Within r²SCAN, an O atom (bonded to 1 In and 2 Zn; 3.92 Å from the defect) at an O vacancy holding two H (charge +2; as one H on metal and a hydroxyl; the missing O was bonded to 2 In and 1 Ga; nearest metals Ga at 1.7 Å, In at 2.0 Å, In at 2.3 Å, In at 3.6 Å and Zn at 4.6 Å) in a-InGaZnO4 at a low density of 4.75 g/cm³ (remark: not checked against measurements; a learned potential made the glass; without the cell's charged background, about 0.2 eV higher per unit of positive charge; with the core hole its sign may differ) is found to have an initial-state O 1s binding energy relative to the average for oxygen in the defect-free film of -0.12 eV and an O 1s binding energy shift without final-state effects, relative to the same atom in the absence of the defect of -0.04 eV. Tricarbonyl(1,3-cyclohexadiene)ruthenium adsorbed on non-crystalline SiO2 with 4.1 surface OH groups per square nanometer (at a gas pressure of 10 Pa, in a 1.45 nm² simulation cell) was studied in transition-state theory on optB88-vdW//r2SCAN+rVV10 (remark: not checked against measurements; one patch of a glass that a learned potential made; the slab has a lower form), where its base-10 logarithm of the equilibrium fractional coverage of the intact adsorbate at 250 °C, without reactions equals -4.7.